{"formula": "non-crystalline WO3", "case": "reaction W-O + H2 → W-H + H-O of one molecule with one W-O bond, reacted configuration for one typical 2.02 Å bond, starting first shell of attacked W: 5 O, of departing O: 2 W, starting angle at O 170°", "xc": "r2SCAN+rVV10", "remark": "a learned potential made the glass; other bonds change too; its cells are open ones, with large voids; reducing the cations instead may be far more favourable; the attacked bond doesn't fully break", "q_Bader(attacked W) [e]": 2.82, "Bader charge of the leaving oxygen [e]": -1.18, "AIM charge on the attacking hydrogen atom from the reactant molecule [e]": -0.32, "net Bader charge on the transferring H [e]": 0.66}
{"formula": "bare Mo(110)", "case": "surface Mo atom (bonded to 10 Mo, and to Hf of the adsorbate; level with the adsorbate-free surface's top heavy atom; one of 2 alike) beside intact adsorbed HfCp(NMe2)3, coverage 0.89 per nm²", "xc": "r2SCAN on r2SCAN+rVV10 geometries", "remark": "partly dissociated, with a bond stretched by over 18%", "ground-state q_Bader(Mo) [e]": -0.21, "QTAIM charge of Mo in the presence of the core hole, including the hole's charge [e]": -0.66}
{"formula": "hydroxylated monoclinic ZrO2(-111) surface (4.5 bridging OH/nm²)", "case": "P atom (bonded to 3 O and C) of intact adsorbed BuPO3H2, surface concentration Γ = 0.75 nm⁻²", "xc": "r2SCAN ΔSCF on r2SCAN+rVV10 geometries", "remark": "not checked against measurements; at best metastable, as a reacted form is lower", "core-level P 2p3/2 binding-energy shift (relative to P bonded to 3 O and C in gaseous BuPO3H2) [eV]": -1.04, "initial-state part of the P 2p3/2 shift (relative to P bonded to 3 O and C in gaseous BuPO3H2) [eV]": 0.25, "final-state (screening) part of the P 2p3/2 shift (relative to P bonded to 3 O and C in gaseous BuPO3H2) [eV]": -1.29}
{"formula": "gas-phase protonolysis TS for W(CH3)6 + CH3OH → W(CH3O)(CH3)5 + CH4", "case": "reaction path with 2S+1 = 1", "xc": "ωB97X-D3(BJ)", "imaginary frequency ν‡ (absolute value) [cm-1]": 1279, "bond length d_W–H of the additional bond between the two reacting species [Å]": 2.04, "Mayer bond order (MBO) of the additional W–H bond linking the reactants": 0.13, "Hirshfeld charge of the first reactant fragment [e]": 0.01}
{"formula": "hydroxylated α-Al2O3(0001) termination with 15.3 μ-OH/nm²", "case": "N atom (bonded to 2 C and Ga; accepting an H bond from O; one of 3 alike) of intact adsorbed Ga(NMe2)3, surface concentration Γ = 0.73 nm⁻²", "xc": "r2SCAN ΔSCF on r2SCAN+rVV10 geometries", "remark": "its lab check passed, but had no case like this", "N 1s BE (vs. E_vac of the adsorbate-free surface, one-point calibration to experiment) [eV]": 402.29}
{"formula": "amorphous mixed oxide of indium, gallium and zinc in the atomic proportions 5:1:6", "case": "O atom (bonded to 2 In and 1 Zn; 3.96 Å from the defect) at an O vacancy (charge 0; the missing O was bonded to 2 In and 2 Zn; nearest metals In at 1.8 Å, In at 1.9 Å, Zn at 2.0 Å, Zn at 2.6 Å and Ga at 3.7 Å)", "xc": "r2SCAN", "remark": "not checked against measurements; a learned potential made the glass; with the core hole its sign may differ", "initial-state contribution to the O 1s binding energy shift from the average over O atoms in the defect-free film [eV]": -0.05, "O 1s binding energy shift without final-state effects, relative to the same atom in the absence of the defect [eV]": -0.11}
{"formula": "adsorbate-free W (110) facet", "case": "C atom (bonded to 2 H, N and C; one of 2 alike) of intact adsorbed trimethyl(pyrrolidino)silane, surface concentration Γ = 0.88 nm⁻²", "xc": "r2SCAN ΔSCF on r2SCAN+rVV10 geometries", "remark": "its lab check passed, but had no case like this", "BE(C 1s) relative to the Fermi edge with single-line experimental calibration [eV]": 285.72}
{"formula": "non-crystalline In-Ga oxide of metal composition In:Ga = 3:1", "case": "O atom (bonded to 3 In and 1 Ga; to 2 In and 2 Ga without the defect; 3.59 Å from the defect) at an O vacancy holding one H (charge +1; as H on metal; the missing O was bonded to 2 In and 2 Ga; nearest metals Ga at 1.9 Å, In at 2.3 Å, Ga at 2.4 Å, In at 2.5 Å and Ga at 3.4 Å)", "xc": "r2SCAN", "remark": "such values missed their lab check; a learned potential made the glass; the structure isn't a minimum in HSE06; includes a lasting rearrangement of the glass", "¹⁷O QCC (C_Q) [MHz]": -3.09, "quadrupolar asymmetry": 0.03}